| compound | space group | system | functional | remark | result |
|---|---|---|---|---|---|
| Sc2CF2 | P-3m1 | Fe_Sc, Δμ at the growth limit of lowest defect ΔHf | r²SCAN+rVV10 with HSE06 band edges | further charges may be stable | charge-state +3 formation energy (EF at the VB maximum) 2.12 eV; charge-state +2 formation energy (EF at the VB maximum) 1.57 eV; charge-state +1 formation energy (EF at the VB maximum) 1.91 eV; charge-state 0 formation energy (EF at the VB maximum) 2.43 eV; charge-state -1 formation energy (EF at the VB maximum) 3.55 eV |
| Ba4Nb1.75Ta0.25O9 | P6_3/m | randomly mixed alloy | HSE | - | calculated band gap with SOC 5.18 eV; calculated band gap bowing parameter 0.20 eV |
| RhBiSe | P2_13 | Cl_Se | HSE | further charges may be stable | (+/0) CTL above the VBM 0.68 eV; (+/0) CTL below the CBM 0.02 eV |
| HfCrCuS4(011) | Imma | terminated by half a plane of Cr over Cu | r²SCAN | - | directionally averaged tensile surface stress -0.5 N/m |
| SnCd2GeP4 | I-4 | Sb_Ge, Δμ at the growth limit of lowest defect ΔHf | r²SCAN with HSE06 band edges | - | charge-state +1 formation energy (EF at the VB maximum) 0.22 eV; charge-state 0 formation energy (EF at the VB maximum) 1.59 eV; charge-state -1 formation energy (EF at the VB maximum) 3.24 eV |
| cotunnite HfO2 | Pnma | Eu on Hf's site | r²SCAN with HSE06 band edges | - | number of singly occupied orbitals in the 0 charge state 5; number of singly occupied orbitals in the -1 charge state 6; number of singly occupied orbitals in the -2 charge state 7 |
| beta-MoB | Cmcm | B–Mo antisite pair, charge: 0 | r²SCAN | ends as another defect, in which an exchanged atom lies far from the site that it was given | site-exchange energy for two neighboring atoms 5.63 eV |
| alpha-quartz SiO2 | P3221 | N on O's site next to N on O's site | HSE | the host may rearrange around N_O–N_O(0); N_O–N_O(0) may not be converged | magnetic moment (q = 0) 0 μB |